PET-OMat-S (machine-learned potential) predicts that Mg₃SbH₃ (#221) has a minimum optical phonon frequency ω_min at the Γ point (imaginary modes negative) of -444.3 cm⁻¹.